formula  space group  method  ħω_p (intraband, unscreened) [eV]  lowest unscreened intraband plasma energy over electric-field directions [eV]  first (lowest) plasmon energy [eV]  LSPR quality factor −ε′/ε″ (λ = 633 nm)  αs (opaque sample) [%]  fraction of daylight transmitted by a 10-nm-thick film [%]
Ba₂Zn₂Sn₃  Cmcm  DFT (r2SCAN)  2.30  1.78  10.98  0.02  45  20
La8Ga2Sb  C2/m  DFT (r2SCAN)  2.19  1.95  10.37  0.34  37  21